DFT results

Q: What does DFT-PBEsol give for Ca4GeTeSe4 in I4/m?
A: The ΔHf is -1.58 eV/atom.

Task: estimate the r2SCAN+rVV10 result for orthorhombic W-Re-Mo-Sn compound W2ReMoSn2 in Cmcm.
Answer: ΔHf 0.06 eV/atom

Q: What does r2SCAN+D3(BJ)-ATM give for trigonal Bi5SbS4Te5 in P3m1?
A: The ΔHf is -0.31 eV/atom.

Task: estimate the DFT (LDA) result for hexagonal Ti4C2AsP in P-6m2 (remark: doubtful: it includes the strain energy of another functional's geometry).
Answer: ΔHf -1.04 eV/atom

Q: What does DFT (r2SCAN) give for monoclinic Hg2Cd2ZnSe2Te3 in Cm?
A: The ΔHf is -0.45 eV/atom.

Task: estimate the r2SCAN-L result for Nb4RhPt3 in P4/mmm (remark: doubtful: it includes the strain energy of another functional's geometry).
Answer: ΔHf -0.57 eV/atom

Q: What does r2SCAN+SOC give for tetragonal Ba-Mg-Zn compound Ba3Mg2Zn in P4/mmm (remark: doubtful: it includes the strain energy of another functional's geometry)?
A: The ΔHf is -0.09 eV/atom.

Q: What does TM give for tetragonal zirconium tantalum niobium nitride (ZrTa2NbN4) in P4mm (remark: doubtful: it includes the strain energy of another functional's geometry)?
A: The ΔHf is -1.23 eV/atom.

Task: estimate the DFT-PBEsol result for NaBa2O6I in Fm-3m.
Answer: ΔHf -1.80 eV/atom

Task: estimate the MACE-MPA-0 (machine-learned potential) result for rhombohedral BaBiO3 in R-3.
Answer: ΔHf -1.98 eV/atom

Q: What does rev-vdW-DF2 give for monoclinic Sb4SeSTe4 in Pm?
A: The ΔHf is -0.16 eV/atom.

Q: What does rVV10 give for a free-standing 2D crystal of monoclinic Mo2SSeTe2 in Cm (1 layer)?
A: The ΔHf is -0.37 eV/atom.

Task: estimate the MACE-MPA-0 (machine-learned potential) result for monoclinic Fe2SN3 in Pm (remark: doubtful: it relaxed to a cell whose proportions differ from the given one's by over 8%).
Answer: ΔHf 0.24 eV/atom

Task: estimate the DFT (r2SCAN) result for tetragonal HgCdTl4Si2Te8 in P-42m.
Answer: ΔHf -0.31 eV/atom

Task: estimate the DFT (LDA) result for monoclinic TiHf3S2Se6 in C2/m (remark: doubtful: it includes the strain energy of another functional's geometry).
Answer: ΔHf -1.41 eV/atom

Q: What does PBEsol+D3(BJ) give for GaAlSe3 in C2/m (remark: doubtful: it includes the strain energy of another functional's geometry)?
A: The ΔHf is -0.55 eV/atom.

Q: What does DFT-PBEsol give for orthorhombic barium titanium oxide (Ba2Ti13O22) in Cmce?
A: The ΔHf is -3.09 eV/atom.

Q: What does DFT-PBEsol give for Ba4TeI4 in C2/m?
A: The ΔHf is -1.77 eV/atom.

Task: estimate the DFT (r2SCAN) result for monoclinic Zn3Cd3S4Se2 in Cm.
Answer: ΔHf -0.86 eV/atom

Q: What does rVV10 give for a free-standing 2D crystal of monoclinic lithium zinc chloride (LiZnCl3) in C2/m (1 layer)?
A: The ΔHf is -1.55 eV/atom.

Q: What does MACE-MPA-0 (machine-learned potential) give for tetragonal Pd-In compound Pd7In in I4/mmm?
A: The ΔHf is -0.23 eV/atom.

Q: What does hybrid DFT (HSE06) give for orthorhombic Hg3Pd6Mg3La2Sr in F222 (remark: doubtful: it includes the strain energy of another functional's geometry)?
A: The ΔHf is -0.72 eV/atom.

Task: estimate the DFT (r2SCAN) result for orthorhombic Ca-Ir-In compound CaIrIn4 in Pmma.
Answer: ΔHf -0.47 eV/atom

Q: What does DFT-PBEsol give for orthorhombic Sc-Mo-Al-In compound ScMo2AlIn3 in Fmm2?
A: The ΔHf is -0.05 eV/atom.